When the reaction CNH* → NH* + C* on Ir(111) is calculated with harmonic transition-state theory on RPBE//rev-vdW-DF2, the log10(kf/s⁻¹) at 200 °C is -12.0, the log10(kf/s⁻¹) at 300 °C is -8.0, the log10(kf/s⁻¹) at 400 °C is -5.2 and the log10 of the reverse rate constant in s⁻¹ at 300 °C, per site at unit coverages is -4.8.